Computed values

ordered ZnS₀.₅Se₀.₂₅Te₀.₂₅ (space group No. 160), neutral missing S atom (site 2 of 2), 32-atom cell, chemical potentials of the pure elements by SevenNet-l3i5 (machine-learned potential) → formation enthalpy 3.6 eV